Computed values

According to optPBE-vdW, NaBeP (P63/mmc) has an energy of formation of -0.55 eV/atom. At the DFT-LDA level, MoCoGaC (P63mc) (remark: doubtful: it includes the strain energy of another functional's geometry) shows an energy of formation of -0.17 eV/atom. According to revTPSS, RbAlPH (P63mc) has an energy of formation of -0.50 eV/atom. According to r²SCAN, Ba3Sc2Cu2O5S2 (I4/mmm) has an energy of formation of -2.68 eV/atom.